Calculated properties

At the DFT (r2SCAN) level, AgGaGeSe4 [I-4] shows an optical dielectric constant of 7.56, a frequency of the lowest-lying optic mode at the zone centre of 49 cm-1 and a highest optical phonon frequency for q → 0 including the nonanalytic term of 286 cm-1. At the r2SCAN+rVV10 level, Pt1 Rb2 Se2 [Immm] shows a D_calc of 6.05 g cm⁻³, an energy above the lowest-energy combination of other phases of -93 meV per atom and a cohesive energy of 3.68 eV per atom. At the r2SCAN+rVV10 level, LaAl3Br12 [P3121] shows a net magnetization of 0.0 Bohr magnetons per atom. According to a calculation of effective masses (r2SCAN on HSE06's structure, without spin-orbit coupling), SiSeS [Cmmm] has a lightest principal electron mass of 1.30 m_e, a heaviest principal electron mass of 4.43 m_e, a DOS effective mass of electrons m_de of 3.16 m_e, a splitting between the lowest and next conduction bands at the conduction band minimum of 0.80 eV, a minimum energy separation to the next conduction band for states near the CBM of 0.40 eV and an average hole effective mass of 1.84 m_e. According to r2SCAN, from the optical spectrum, C1 N3 Zr4 [R-3m] has a conduction-electron plasma energy of 6.98 eV. At the DFT (r2SCAN) level, Al1 H4 Li1 [P2₁/c] shows a D_calc of 1.24 g cm⁻³, an energy above the lowest-energy combination of other phases of -8 meV per atom and a cohesive energy of 2.65 eV per atom. In the lab, Al1 H4 Li1 (monoclinic, P21/c) shows a density of 0.917 g/cm³. At the linear response in r2SCAN level, Be1 Si1 Zr1 [P6₃/mmc] shows an EPC constant λ calculated with r2SCAN of 0.10. At the DFT (r2SCAN) level, Ba1 N2 [P3₁21] shows a net magnetization of 0.0 Bohr magnetons per atom. According to r2SCAN, from the optical spectrum, Ca1 Ge1 Na3 Ni1 [P4/nmm] has a conduction-electron plasma energy of 3.47 eV. According to DFT (r2SCAN), Co1 H3 Sc1 [Pm-3m] has a D_calc of 4.82 g cm⁻³, an energy above the lowest-energy combination of other phases of 89 meV per atom, a cohesive energy of 3.57 eV per atom and a DOS(E_F) of 0.44 per eV per atom. According to r2SCAN+rVV10, Sc5 Te8 Tl1 [C2/m] has a D_calc of 5.59 g cm⁻³, an energy above the lowest-energy combination of other phases of 16 meV per atom and a cohesive energy of 4.43 eV per atom. At the r2SCAN, for the best-conducting or the mean polarisation level, As4 Ca1 K1 Rh4 [Cmmm] (remark: above a zero of ε1 at 1.23 eV that is too damped to count) shows a lowest plasmon energy (best-conducting or mean polarization) of 15.23 eV. At the r2SCAN+rVV10, from the Fermi surface level, H5 La2 [P4/mmm] shows an average Drude plasma frequency of 2.51 eV. According to PBEsol, for the best-conducting or the mean polarisation, YNiSi [I41md] (wavelength: 633, thickness: 10) (remark: above a zero of ε1 at 2.85 eV that is too damped to count) has a lowest plasmon energy (best-conducting or mean polarization) of 14.93 eV. At the r2SCAN, of the electrons alone, at long wavelengths level, N3 Na1 Si2 [Cmc2₁] shows a refractive index n of 1.976 and a birefringence of 0.071. At the DFT (r2SCAN) level, NaCaP [P4/nmm] shows a formation energy from the elements of -1.0 eV per atom.